Simulation summary

Crystal & Symmetry & System & Functional & Result \\
\hline
cubic RbGeBr$_{3}$ & - & - & LDA & Poisson's ratio (Hill average) 0.279; longitudinal speed of sound in a polycrystal 3.405 km/s; transverse speed of sound in a polycrystal 1.884 km/s; elastic Debye temperature 198.5 K \\
Ag$_{5}$PdSn$_{2}$ & Pmm2, No. 25 & - & PBE & volume 19 Å³ per atom \\
GaInO$_{3}$ & R3c, No. 161 & - & PBE & hole mass (harmonic mean over directions) 1.566 m_e \\
Al3Ni2 & R-3m & +2% uniaxial strain along [0001], other dimensions held & PBE & density of states within about 0.2 eV of the Fermi level 0.655 states/eV per atom; energy relative to the unstrained cell 3.445 meV/atom; uniaxial stress, positive in tension 3.579 GPa \\